DFT results

According to DD-PBE0 on HSE06 geometries, a P vacancy paired with C on the P site in zinc-blende indium phosphide (charge +1, spin 1/2, about Cs symmetry) (remark: this charge is never the stable one) has a total spin-up minus spin-down population of the C atoms of 0.01 electrons, a total spin-up minus spin-down population of the In atoms of 0.70 electrons and a total spin-up minus spin-down population of the P atoms of 0.29 electrons.

According to HSE06, a substitutional Nb dopant in cubic carbon (space group Fd3̄m, cubic) (charge 0, spin 1/2, about D2d symmetry) has a total spin-up minus spin-down population of the C atoms of 0.32 electrons and a total spin-up minus spin-down population of the Nb atoms of 0.67 electrons.

According to PBEsol on HSE06 geometries, Pt on the Si site in 4H-silicon carbide (4H polytype, charge -2, spin 1, on the hexagonal site of Si, about C3v symmetry) (remark: the ground state is unsure; a mean over unlike nuclei or directions) has a total spin-up minus spin-down population of the C atoms of 1.02 electrons, a total spin-up minus spin-down population of the Pt atoms of 0.64 electrons and a total spin-up minus spin-down population of the Si atoms of 0.35 electrons.